First-principles data

At the r2SCAN level, LiAl3O4(OH)2 (space group R3m) shows a volume per atom of 8 Å3/atom.
At the r2SCANh level, Ag6Cd3Sb4Se9S3 (space group R3) shows a volume per atom of 28 Å3/atom.
According to HSE06, PtPo7O16 (space group C2) has a calculated energy gap of 3.0 eV.
According to phonons at Γ and the response to a field (r2SCAN+rVV10), Cu2HgSiTe4 (space group I-42m) (temperature: 600, bands: hse06, carriers: holes, doping: 19) has a relative permittivity εr (static, AMSET input) of 16.8 and an effective polar optical phonon energy of 12 meV.